With r2SCAN, we obtain for lanthanum yttrium oxide (La3YO6) in C2/m, no. 12 an atomic volume of 15.7 A^3/atom.